- diopside (CaMgSi2O6) (C2/c): hybrid DFT (HSE06) calculated E_g^dir 6.96 eV, ρ 3.25 g cm⁻³, E_compound − E_competing phases -8 meV per atom [measured: density 3.277 g/cm³ (diopside, 298 K, X-ray diffraction)]
- InGeTe3 (P-31m): HSE06+D3 calculated E_g^dir 1.08 eV, ρ 6.38 g cm⁻³, E_compound − E_competing phases -26 meV per atom
- thorium nitride bromide (P4/nmm): DFT (r2SCAN) calculated E_g^dir 3.26 eV
- CsHgI3 (Pmma): hybrid DFT (HSE06) calculated E_g^dir 2.54 eV
- Na3ScBr6 (P21/c): hybrid DFT (HSE06) calculated E_g^dir 4.67 eV, calculated band gap in the presence of spin-orbit coupling 4.50 eV, ρ 3.43 g cm⁻³, E_compound − E_competing phases 17 meV per atom
- Rb3CuO2 (P4_12_12): hybrid DFT (HSE06) calculated E_g^dir 2.92 eV, calculated band gap in the presence of spin-orbit coupling 2.91 eV, ρ 4.02 g cm⁻³, E_compound − E_competing phases 8 meV per atom
- LiNbO3-type FeScO3 (R3c): r²SCAN+U calculated E_g^dir 3.03 eV
- LaSnSbO6 (P312): hybrid DFT (HSE06) calculated E_g^dir 5.25 eV, calculated band gap in the presence of spin-orbit coupling 5.11 eV, ρ 6.16 g cm⁻³, E_compound − E_competing phases -14 meV per atom
- NaCa3RuO6 (R-3c): hybrid DFT (HSE06) calculated E_g^dir 2.86 eV
- BaZn2(PO4)2 (P21/c): hybrid DFT (HSE06) calculated E_g^dir 6.06 eV, ρ 3.91 g cm⁻³, E_compound − E_competing phases -46 meV per atom
- kyawthuite (BiSbO4) (C2/c): hybrid DFT (HSE06) calculated E_g^dir 4.57 eV
- K2Zn3SiAs4 (C222): hybrid DFT (HSE06) calculated E_g^dir 0.97 eV